Simulation summary

DFT (r2SCAN) predicts that CaCu6Sb2 (space group P4/mmm) has an interband ε2 (0.5 eV) of 47, an interband ε2 (0.75 eV) of 31, an interband ε2 (1 eV) of 27, an interband ε2 (1.25 eV) of 23, an interband ε2 (1.5 eV) of 16 and an interband ε2 (2 eV) of 11.

DFT (r2SCAN) gives Rh₂ZnSn₄ (space group R3̄m) an interband ε2 (3 eV) of 14 and an interband ε2 (5 eV) of 8.8.

DFT (r2SCAN) predicts that TiNbRh₂ (space group P4/mmm) has an interband ε2 (0.5 eV) of 43, an interband ε2 (0.75 eV) of 43, an interband ε2 (1 eV) of 48, an interband ε2 (1.25 eV) of 52, an interband ε2 (1.5 eV) of 39 and an interband ε2 (2 eV) of 28.

DFT (r2SCAN) predicts that LaNi₂SnAs (space group P4/nmm) has an interband ε2 (0.5 eV) of 41, an interband ε2 (0.75 eV) of 38, an interband ε2 (1 eV) of 32, an interband ε2 (1.25 eV) of 22, an interband ε2 (1.5 eV) of 18 and an interband ε2 (2 eV) of 15.

r2SCAN+rVV10 predicts that Ba₃Zn₂As₂P₂ (space group C2/m) has an interband ε2 (3 eV) of 11 and an interband ε2 (5 eV) of 9.4.

DFT (r2SCAN) predicts that SrAlSi (space group P6̄m2) has an interband ε2 (3 eV) of 11 and an interband ε2 (5 eV) of 6.2.

DFT (r2SCAN) gives Pt₂AuZn₆ (space group C2/m) an interband ε2 (3 eV) of 9.9 and an interband ε2 (5 eV) of 7.0.

DFT (r2SCAN) predicts that CaSc₂Cu₉ (space group R3̄m) has an interband ε2 (3 eV) of 8.3 and an interband ε2 (5 eV) of 5.3.

DFT (r2SCAN) gives Ru₂MnGa (space group P4/mmm) an interband ε2 (0.5 eV) of 32, an interband ε2 (0.75 eV) of 46, an interband ε2 (1 eV) of 42, an interband ε2 (1.25 eV) of 45, an interband ε2 (1.5 eV) of 37 and an interband ε2 (2 eV) of 26.

DFT (r2SCAN) predicts that ScZnInSn (space group Pmmm) has an interband ε2 (0.5 eV) of 37, an interband ε2 (0.75 eV) of 31, an interband ε2 (1 eV) of 32, an interband ε2 (1.25 eV) of 36, an interband ε2 (1.5 eV) of 40 and an interband ε2 (2 eV) of 25.

DFT (r2SCAN) gives AgNbSe₂ (space group P6₃/mmc) an interband ε2 (0.5 eV) of 0.13, an interband ε2 (0.75 eV) of 7.6, an interband ε2 (1 eV) of 11, an interband ε2 (1.25 eV) of 12, an interband ε2 (1.5 eV) of 12 and an interband ε2 (2 eV) of 7.4.

DFT (r2SCAN) predicts that MoPd₃ (space group I4/mmm) has an interband ε2 (3 eV) of 23 and an interband ε2 (5 eV) of 5.7.